Computed values

Q: What does vdW-DF3-opt1 give for the Hf5Fe4Zn (101) surface [P4/mmm, #123] (d_slab = 12.2 Å) (remark: doubtful: it includes the strain energy of another functional's geometry)?
A: The surface energy is 2.8 J/m².